Computed values

La6N3S4Cl [Pnma]
functional: r²SCAN
nearest-neighbour bond length d(La–N): 2.19 Å
nearest-neighbour bond length d(La–S): 2.79 Å
nearest-neighbour bond length d(La–Cl): 3.06 Å

Ca2PbCoCl8 [P2/m]
functional: r²SCAN+U+rVV10
nearest-neighbour bond length d(Co–Cl): 2.45 Å
nearest-neighbour bond length d(Ca–Cl): 2.73 Å
nearest-neighbour bond length d(Pb–Cl): 2.83 Å

Rb2SeS2 [Cmc2_1]
functional: r²SCAN+rVV10
nearest-neighbour bond length d(Se–S): 2.24 Å
nearest-neighbour bond length d(Rb–S): 3.31 Å

NiRuF5 (nickel ruthenium fluoride) [C2/c]
functional: r²SCAN+U
nearest-neighbour bond length d(Ni–F): 1.93 Å
nearest-neighbour bond length d(Ru–F): 1.97 Å

RhSbSe [P2_13]
functional: r²SCAN
nearest-neighbour bond length d(Rh–Se): 2.57 Å
nearest-neighbour bond length d(Rh–Sb): 2.61 Å

Cr2Te2ICl [Pmm2]
functional: r²SCAN+rVV10
nearest-neighbour bond length d(Cr–Cl): 2.43 Å
nearest-neighbour bond length d(Cr–I): 2.70 Å
nearest-neighbour bond length d(Cr–Te): 2.71 Å

SrCu4Sb2 (strontium copper antimonide) [R-3m]
functional: r²SCAN
Cu–Cu nearest-neighbor distance: 2.60 Å
nearest-neighbour bond length d(Cu–Sb): 2.60 Å
nearest-neighbour bond length d(Sr–Sb): 3.31 Å

Ba20Al5Ru7O44 (barium aluminum ruthenium oxide) [Pm]
functional: r²SCAN
nearest-neighbour bond length d(Al–O): 1.73 Å
nearest-neighbour bond length d(Ru–O): 1.86 Å
nearest-neighbour bond length d(Ba–O): 2.50 Å

Ag3InCl6 [P21/c]
functional: r²SCAN
nearest-neighbour bond length d(In–Cl): 2.52 Å
nearest-neighbour bond length d(Ag–Cl): 2.63 Å

MnAl2Po4 [I-42m]
functional: r²SCAN+rVV10
nearest-neighbour bond length d(Al–Po): 2.75 Å
nearest-neighbour bond length d(Mn–Po): 2.81 Å

ScVSi [Pnma]
functional: r²SCAN
nearest-neighbour bond length d(V–Si): 2.54 Å
nearest-neighbour bond length d(Sc–Si): 2.78 Å

Li4Mn3Cr(PO4)4 [Pm]
functional: r²SCAN+U
nearest-neighbour bond length d(P–O): 1.52 Å
nearest-neighbour bond length d(Cr–O): 2.04 Å
nearest-neighbour bond length d(Li–O): 2.09 Å
nearest-neighbour bond length d(Mn–O): 2.12 Å

RbCeON [R3m]
functional: r²SCAN
nearest-neighbour bond length d(Ce–N): 2.32 Å
nearest-neighbour bond length d(Ce–O): 2.40 Å
nearest-neighbour bond length d(Rb–O): 3.04 Å

Ba7Ti(BO3)6 [R-3]
functional: r²SCAN
nearest-neighbour bond length d(B–O): 1.37 Å
nearest-neighbour bond length d(Ti–O): 1.97 Å
nearest-neighbour bond length d(Ba–O): 2.61 Å

Rb2Sr(CO3)2 [R-3m]
functional: r²SCAN
nearest-neighbour bond length d(C–O): 1.29 Å
nearest-neighbour bond length d(Sr–O): 2.48 Å
nearest-neighbour bond length d(Rb–O): 2.96 Å

CaGa2Te4 (calcium gallium telluride) [I422]
functional: r²SCAN+rVV10
nearest-neighbour bond length d(Ga–Te): 2.63 Å
nearest-neighbour bond length d(Ca–Te): 3.40 Å

intermetallic Co2PdPt8 [C2/m]
functional: r²SCAN
nearest-neighbour bond length d(Co–Pt): 2.64 Å
Pt–Pt nearest-neighbor distance: 2.68 Å
nearest-neighbour bond length d(Pd–Pt): 2.76 Å

Zr3Pt3As4 [I-43d]
functional: r²SCAN
nearest-neighbour bond length d(Pt–As): 2.56 Å
nearest-neighbour bond length d(Zr–Pt): 2.77 Å

PtAl4Ge (platinum aluminum germanide) [P4/mmm]
functional: r²SCAN
nearest-neighbour bond length d(Pt–Al): 2.53 Å
nearest-neighbour bond length d(Al–Ge): 2.65 Å

SrGa2GeO6 [C2/c]
functional: r²SCAN
nearest-neighbour bond length d(Ge–O): 1.73 Å
nearest-neighbour bond length d(Ga–O): 1.83 Å
nearest-neighbour bond length d(Sr–O): 2.44 Å

Li3Er3SnS8 (lithium erbium tin sulfide) [R-3m]
functional: r²SCAN
nearest-neighbour bond length d(Sn–S): 2.58 Å
nearest-neighbour bond length d(Er–S): 2.68 Å
nearest-neighbour bond length d(Li–S): 2.69 Å

Sr2ScGaSe5 (strontium scandium gallium selenide) [Cmc2_1]
functional: r²SCAN+rVV10
nearest-neighbour bond length d(Ga–Se): 2.34 Å
nearest-neighbour bond length d(Sc–Se): 2.60 Å
nearest-neighbour bond length d(Sr–Se): 3.07 Å

C24H42As2Br2Pd [P-1]
functional: r²SCAN+rVV10
nearest-neighbour bond length d(C–H): 1.08 Å
C–C nearest-neighbor distance: 1.33 Å
nearest-neighbour bond length d(C–As): 1.97 Å
nearest-neighbour bond length d(Pd–As): 2.41 Å
nearest-neighbour bond length d(Pd–Br): 2.45 Å

ScCuAu4Al2 [R-3m]
functional: r²SCAN
nearest-neighbour bond length d(Cu–Au): 2.64 Å
nearest-neighbour bond length d(Au–Al): 2.66 Å
nearest-neighbour bond length d(Sc–Au): 2.87 Å